First-principles data

- Al(NMe2)3 adsorbed on bare W(110), molecular adsorption, coverage 0.88 nm⁻²: r2SCAN+rVV10 shortest Al_ads–W_surf bond distance 2.65 Å, shortest N_ads–W_surf bond distance 2.37 Å, largest Al-N bond length change, adsorbed minus free molecule 0.141 Å, largest C-N bond length change, adsorbed minus free molecule 0.027 Å
- HfO₂:Sc (12.5 cat%) in the monoclinic P21/c phase with compensating V_O on 3.12% of sites, on a (111) polar-phase template at +2% epitaxial strain, in its own energetically favored orientation, one Hf₂₈Sc₄O₆₂ quasirandom configuration: GGA-PBEsol (remark: not checked against measurements) min(a_pc, b_pc, c_pc) 4.942 Å, intermediate-length cell edge in the pseudocubic setting 5.094 Å, max(a_pc, b_pc, c_pc) 5.297 Å
- gas-phase dissociative ionization e⁻ + EtPO3H2 → CH2P(O)(OH)2 + CH3⁺ + 2 e⁻, parent molecule: ethylphosphonic acid: ωB97M-V//ωB97X-D3(BJ) (remark: not checked against measurements) thermochemical threshold at 0 K 13.62 eV
- bare (0001) face of ruthenium, reaction [C2H3O2]* + AlMe2(OiPr) → Me* + [C2H3O2]AlMe(OiPr)* (AlMe2(OiPr) = isopropoxodimethylaluminium) at a full inhibitor layer of acetic acid (bound by AcOH → C2H3O2* + ½ H2; 7.6 per nm²), less one molecule per cell,, slab cell with a surface area of 1.57 nm²: r2SCAN+rVV10 net Bader charge of the reacting Ru atom at the TS 0.14 e, net Bader charge of the reacting O atom at the TS -1.27 e, net Bader charge of the reacting Al atom at the TS 2.50 e, net Bader charge of the reacting C atom at the TS -0.65 e